Computed values

the gas-phase protolysis TiCl3F + HF → TiCl2F2 + HCl / transition-state theory with Eckart tunneling on CCSD(T)//ωB97X-D3(BJ) (remark: the same calculation in ωB97M-V missed its lab check on rates; its basis overbinds saddles with such heavy atoms, so the barrier is probably too low) / log10 of the rate constant in cm³ molecule⁻¹ s⁻¹ (100 °C, high-pressure limit) -18.3 / log10 of the rate constant in cm³ molecule⁻¹ s⁻¹ (200 °C, high-pressure limit) -17.2 / log10 of the rate constant in cm³ molecule⁻¹ s⁻¹ (300 °C, high-pressure limit) -16.5 / log10 of the rate constant in cm³ molecule⁻¹ s⁻¹ (400 °C, high-pressure limit) -15.9
oxidative addition IrCl3(g) + CH4(g) → IrH(CH3)Cl3(g) / transition-state theory with Eckart tunneling on ωB97M-V//ωB97X-D3(BJ) (remark: this method missed its lab check on rates; part of the path wasn't followed, so the barrier may be higher; needs a change of spin, so may be far slower; may be far slower at low pressure; strong spin-orbit coupling is left out) / log10 of the rate constant in cm³ molecule⁻¹ s⁻¹ (100 °C, triplet path, high-pressure limit) -18.2 / log10 of the rate constant in cm³ molecule⁻¹ s⁻¹ (200 °C, triplet path, high-pressure limit) -17.0 / log10 of the rate constant in cm³ molecule⁻¹ s⁻¹ (300 °C, triplet path, high-pressure limit) -16.2 / log10 of the rate constant in cm³ molecule⁻¹ s⁻¹ (400 °C, triplet path, high-pressure limit) -15.6
gas-phase ligand exchange Sc(acac)3 + BH3 → ScH(acac)2 + BH2OC(CH3)(CHC(CH3)(O)), acac: acetylacetonate / transition-state theory with Eckart tunneling on PW6B95-D3(BJ)//ωB97X-D3(BJ) (remark: not checked against measurements) / log10 of the rate constant in cm³ molecule⁻¹ s⁻¹ (100 °C, high-pressure limit) -27.4 / log10 of the rate constant in cm³ molecule⁻¹ s⁻¹ (200 °C, high-pressure limit) -24.6 / log10 of the rate constant in cm³ molecule⁻¹ s⁻¹ (300 °C, high-pressure limit) -22.8 / log10 of the rate constant in cm³ molecule⁻¹ s⁻¹ (400 °C, high-pressure limit) -21.4
PtF6 + SiH3N(CH3)2 → Pt(N(CH3)2)F5 + SiH3F (ligand exchange, gas phase) / transition-state theory with Eckart tunneling on ωB97M-V//ωB97X-D3(BJ) (remark: not checked against measurements; in ωB97M-V at 300 °C it's limited by collisions, so only an upper bound; one step's saddle wasn't found in DFT; needs a change of spin, so may be far slower; overstated, as the saddle lies below the reactants; a path in another spin may be far faster; strong spin-orbit coupling is left out) / log10 of the rate constant in cm³ molecule⁻¹ s⁻¹ (100 °C, triplet path, high-pressure limit) -9.5 / log10 of the rate constant in cm³ molecule⁻¹ s⁻¹ (200 °C, triplet path, high-pressure limit) -9.5 / log10 of the rate constant in cm³ molecule⁻¹ s⁻¹ (300 °C, triplet path, high-pressure limit) -9.5 / log10 of the rate constant in cm³ molecule⁻¹ s⁻¹ (400 °C, triplet path, high-pressure limit) -9.4
the gas-phase ligand exchange Ir(acac)(CO)2 + AlH(CH3)2 → IrH(CO)2 + Al(acac)(CH3)2, acac: acetylacetonate / transition-state theory with Eckart tunneling on PW6B95-D3(BJ)//ωB97X-D3(BJ) (remark: not checked against measurements; a lower saddle may exist; overstated, as the saddle lies below the reactants) / log10 of the rate constant in cm³ molecule⁻¹ s⁻¹ (100 °C, high-pressure limit) -9.6 / log10 of the rate constant in cm³ molecule⁻¹ s⁻¹ (200 °C, high-pressure limit) -10.2 / log10 of the rate constant in cm³ molecule⁻¹ s⁻¹ (300 °C, high-pressure limit) -11.0 / log10 of the rate constant in cm³ molecule⁻¹ s⁻¹ (400 °C, high-pressure limit) -11.6
the gas-phase oxidative addition Ir(hfac)(CO) + CH3OH → IrH(CH3O)(hfac)(CO), hfac: hexafluoroacetylacetonate / transition-state theory with Eckart tunneling on ωB97M-V//ωB97X-D3(BJ) (remark: this method missed its lab check on rates; overstated, as the saddle lies below the reactants; may be far slower at low pressure) / log10 of the rate constant in cm³ molecule⁻¹ s⁻¹ (100 °C, high-pressure limit) -9.4 / log10 of the rate constant in cm³ molecule⁻¹ s⁻¹ (200 °C, high-pressure limit) -10.0 / log10 of the rate constant in cm³ molecule⁻¹ s⁻¹ (300 °C, high-pressure limit) -10.7 / log10 of the rate constant in cm³ molecule⁻¹ s⁻¹ (400 °C, high-pressure limit) -11.2
vapor-phase conversion of MoH(O)2Cl and SiH4 into MoH2(O)2 and SiH3Cl by exchange of ligands / transition-state theory with Eckart tunneling on PW6B95-D3(BJ)//ωB97X-D3(BJ) (remark: not checked against measurements) / log10 of the rate constant in cm³ molecule⁻¹ s⁻¹ (100 °C, high-pressure limit) -24.9 / log10 of the rate constant in cm³ molecule⁻¹ s⁻¹ (200 °C, high-pressure limit) -22.4 / log10 of the rate constant in cm³ molecule⁻¹ s⁻¹ (300 °C, high-pressure limit) -20.8 / log10 of the rate constant in cm³ molecule⁻¹ s⁻¹ (400 °C, high-pressure limit) -19.6
protonolysis reaction InClI2(g) + HI(g) → InI3(g) + HCl(g) / transition-state theory with Eckart tunneling on ωB97M-V//ωB97X-D3(BJ) (remark: this method missed its lab check on rates; overstated, as the saddle lies below the reactants) / log10 of the rate constant in cm³ molecule⁻¹ s⁻¹ (100 °C, high-pressure limit) -13.1 / log10 of the rate constant in cm³ molecule⁻¹ s⁻¹ (200 °C, high-pressure limit) -13.3 / log10 of the rate constant in cm³ molecule⁻¹ s⁻¹ (300 °C, high-pressure limit) -13.3 / log10 of the rate constant in cm³ molecule⁻¹ s⁻¹ (400 °C, high-pressure limit) -13.3